Computed values

Crystal & Case & Theory & Remark & Shortest bond from adsorbate W to surface O [Å] & Shortest bond from adsorbate F to surface Ge [Å] & Largest change in W-F bond length on adsorption [Å] \\
\hline
WF6 on the unhydroxylated, clean rutile GeO2(110) slab & molecular adsorption, coverage 0.93 nm⁻² & r2SCAN+rVV10 & partly dissociated, with a bond stretched by over 18% & 2.03 & 1.83 & 0.470 \\